Calculated properties

Task: estimate the HSE06 result for a germanium vacancy close to the interface between SiO$_{2}$ and Si$_{0.5}$Ge$_{0.5}$(001) strained to the Si lattice constant (z = 2.0 Å into Si$_{0.5}$Ge$_{0.5}$, with z = 0 at interface 2, site surrounded by 1 Ge and 3 Si nearest neighbours) (remark: one site in one model; the defect moves or rebonds away from this site).
Answer: net spin moment (charge state +1) 1 μB, shortest distance across the vacancy, Si-Ge (charge state +1) 2.36 Å and largest Hirshfeld spin of one atom, on Ge (charge state +1) 0.52 μB

Q: What does HSE06 give for a Ge monovacancy near the interface between HfO$_{2}$ and Ge(001) (Ge side of interface 1 (upper Ge(001) face adjoining HfO$_{2}$), depth 3.2 Å, site with 4 Ge neighbors) (remark: one site in one model)?
A: The net spin moment (charge state -2) is 0.00 μB and the shortest distance across the vacancy, Ge-Ge (charge state -2) is 3.16 Å.

Task: estimate the HSE06 result for O_i close to the Si(001)–SiO$_{2}$ boundary (0.1 Å into the amorphous SiO2 from interface 1, bonded to 2 Si at charge 0) (remark: one site in one model).
Answer: net spin moment (charge state 0) 0.00 μB, length of the O atom's shortest bond, to Si (charge state 0) 1.594 Å and intrinsic atomic orbital (IAO) charge of the O atom (charge state 0) -0.91 e

Task: estimate the HSE06-D3(BJ) on r2SCAN+rVV10 geometries result for one Kr atom on free-standing monolayer 1H-MoS2 with a hole of one ring (three Mo and three S columns) (bound by physisorption) (remark: an electronic state is unsure).
Answer: net spin moment 2 μB, size of the largest atomic moment that opposes the main one (in its PAW sphere) 0.21 μB and size of the largest atomic moment (in its PAW sphere) 0.88 μB

Q: What does HSE06 give for a Si vacancy near the interface of pseudomorphic Si on Si$_{0.75}$Ge$_{0.25}$(001) (2.0 Å deep on the Si side of interface 1, 4 Si bonds at the site) (remark: one site in one model)?
A: The net spin moment (charge state -2) is 0.00 μB and the shortest distance across the vacancy, Si-Si (charge state -2) is 2.58 Å.

Q: What does HSE06 give for a gallium vacancy near the interface of Al$_{2}$O$_{3}$ with the As-terminated (001) surface of In$_{0.5}$Ga$_{0.5}$As (In$_{0.5}$Ga$_{0.5}$As side of interface 2, 8.4 Å in, lower (001) face of In$_{0.5}$Ga$_{0.5}$As with As termination against Al$_{2}$O$_{3}$, 4 As first neighbours) (remark: one site in one model)?
A: The net spin moment (charge state -1) is 2 μB, the shortest distance across the vacancy, As-As (charge state -1) is 3.66 Å and the largest Hirshfeld spin of one atom, on As (charge state -1) is 0.57 μB.

Q: What does HSE06 give for Re_In point defect in suspended monolayer InSe (remark: such sites, shapes and spins missed their lab check)?
A: The net spin moment (charge +2) is 2 μB, the distance from the Re atom to its nearest neighbour, Se (charge +2) is 2.32 Å, the Bader charge of the Re atom (charge +2) is 0.68 e, the net spin moment (charge +1) is 3 μB, the distance from the Re atom to its nearest neighbour, Se (charge +1) is 2.39 Å and the Bader charge of the Re atom (charge +1) is 0.64 e.

Q: What does HSE06 give for Al adatom, Se side, on free-standing monolayer Janus 2H-WSSe (remark: the spin is unsure; such sites, shapes and spins missed their lab check)?
A: The net spin moment (charge -1) is 0.0 μB.

Task: estimate the HSE06 result for Ge_In defect near the interface between amorphous HfO$_{2}$ and the amorphous In$_{3}$GaZn$_{2}$O$_{8}$ beneath it (distance to interface 2 = 0.7 Å, in a-In$_{3}$GaZn$_{2}$O$_{8}$, O coordination number 6) (remark: one site in one model).
Answer: net spin moment (charge state -1) 0.00 μB, length of the Ge atom's shortest bond, to O (charge state -1) 1.912 Å and intrinsic atomic orbital (IAO) charge of the Ge atom (charge state -1) 0.85 e

Task: estimate the rev-vdW-DF2 on r2SCAN+rVV10 geometries result for one NO molecule on free-standing graphene with a six-atom hole (one ring) whose 6 rim atoms each carry one H (at the transition state for passing through).
Answer: net spin moment 1 μB

Task: estimate the HSE06 result for Zn_Si defect near the interface between amorphous SiO$_{2}$ and the amorphous InGaZnO$_{4}$ beneath it (distance to interface 1 = 1.1 Å, in a-SiO$_{2}$, O coordination number 4) (remark: one site in one model).
Answer: net spin moment (charge state -2) 0.00 μB, length of the Zn atom's shortest bond, to O (charge state -2) 1.889 Å and intrinsic atomic orbital (IAO) charge of the Zn atom (charge state -2) 1.53 e

Q: What does HSE06 give for substitutional C on an O site with added H near the amorphous Al$_{2}$O$_{3}$/amorphous InGaZnO$_{4}$ interface (0.1 angstroms inside the InGaZnO$_{4}$ (amorphous) from interface 2) (remark: one site in one model; its depth differs with its charge)?
A: The net spin moment (charge state -1) is 0.00 μB.